First-principles data

r²SCAN+U predicts that Mn2F5 (No. 2) has an enthalpy of formation of -2.9 eV per atom.
r²SCAN+rVV10 gives monoclinic Bi2O3 an enthalpy of formation of -1.3 eV per atom. Experiment gives it a formation enthalpy of -137.1 kcal/mol, or -1.189 eV/atom (291 K).
r2SCAN meta-GGA gives TaGe9 (No. 82) an enthalpy of formation of 0.3 eV per atom.
r²SCAN+U gives Zn2MnO3 (No. 8) an enthalpy of formation of -1.8 eV per atom.
r2SCAN meta-GGA gives CuScTcS4 (No. 44) an enthalpy of formation of -1.1 eV per atom.
rev-vdW-DF2 predicts that Si2Te3 (No. 148) has an enthalpy of formation of 0.0 eV per atom. In experiments on Si2Te3 (P-31c), the formation enthalpy is -18.6 kcal/mol (298 K).
r2SCAN meta-GGA predicts that CoRh2 (Immm) has an enthalpy of formation of 0.1 eV per atom.
r2SCAN meta-GGA gives CrAgIn8 (No. 63) an enthalpy of formation of 0.0 eV per atom.
r²SCAN+rVV10 gives NiSb2Te5 (No. 148) an enthalpy of formation of -0.1 eV per atom.
r2SCAN meta-GGA predicts that Fe2CoB2 (No. 127) has an enthalpy of formation of -0.2 eV per atom.
r2SCAN meta-GGA gives mu-Nb6Co7 (R-3m) an enthalpy of formation of -0.1 eV per atom.
r2SCAN meta-GGA predicts that Be3In2O4 (No. 194) has an enthalpy of formation of -2.1 eV per atom.
r2SCAN meta-GGA predicts that CrSnS3 (No. 161) has an enthalpy of formation of -0.7 eV per atom.
r2SCAN meta-GGA gives Ba3Sn4Ge2 (No. 164) an enthalpy of formation of -0.7 eV per atom.
DFT (PBEsol) gives CoPdSe2 (No. 131) an enthalpy of formation of -0.2 eV per atom.
r²SCAN+rVV10 predicts that Ge2Si3Se5 (No. 2) has an enthalpy of formation of -0.3 eV per atom.
r²SCAN+U predicts that Sr7Cu4Tc6O21 (No. 12) has an enthalpy of formation of -2.2 eV per atom.
r2SCAN meta-GGA gives Ba3Zn3N4 (No. 5) an enthalpy of formation of -0.4 eV per atom.
r²SCAN+rVV10 predicts that Zn2AlPN4 (No. 7) has an enthalpy of formation of -0.9 eV per atom.
r²SCAN+rVV10 predicts that Au2SbI (No. 2) has an enthalpy of formation of -0.1 eV per atom.
DFT (PBEsol) predicts that Nb8Mn12Be3Zn (No. 10) has an enthalpy of formation of -0.2 eV per atom.
r²SCAN+rVV10 predicts that HfTi2O6 (Pbcn) has an enthalpy of formation of -3.5 eV per atom.
r²SCAN+U predicts that Zn3VO5 (No. 4) has an enthalpy of formation of -1.9 eV per atom.
r2SCAN meta-GGA predicts that LaAu3Zn5 (No. 62) has an enthalpy of formation of -0.5 eV per atom.
r2SCAN meta-GGA gives Mn2GaGe (No. 107) an enthalpy of formation of -0.1 eV per atom.
r2SCAN meta-GGA gives GdAlO2 (No. 147) an enthalpy of formation of -3.0 eV per atom.
r2SCAN meta-GGA gives HfTiReAu (No. 129) an enthalpy of formation of -0.5 eV per atom.
r2SCAN meta-GGA predicts that CaSb (P-62m) (no spin) has an enthalpy of formation of -1.1 eV per atom.
r²SCAN+rVV10 predicts that Rh2Si2Se (No. 60) has an enthalpy of formation of -0.4 eV per atom.
r2SCAN meta-GGA predicts that MnCoAl (No. 164) has an enthalpy of formation of -0.3 eV per atom.
r²SCAN+U predicts that CoMn2O5 (P21) has an enthalpy of formation of -1.7 eV per atom.
r2SCAN meta-GGA predicts that Mn2Ga6P (No. 113) has an enthalpy of formation of -0.1 eV per atom.